Calculated properties

## Si(001)-(2×1) surface covered with adsorbed chlorine, band of the Si-Cl stretch of Cl bonded to Si (one mode per cell) at the reacting site before the step SiCl2(g) + Cl* → SiCl3* (at a surface Si atom), cell covering 2.4 square nanometres
PBEsol results
remark: not checked against measurements
surface-normal component of the infrared intensity per cell: 11 km/mol

## NH2O⁻-induced Ge–Ge cleavage of Ge(GeH3)(OH)2-GeH3 in water (cluster model for Ge), with 3 extra explicit water molecules and 1 M etchant, via an associative route
ωB97M-V/SMD//B3LYP-D4 results
remark: this method missed its lab check; no saddle was found, so a constrained structure stands in for it
ΔG of TS1 for Ge-O bond formation at 25 °C with respect to the separate reactants: 19.2 kJ mol⁻¹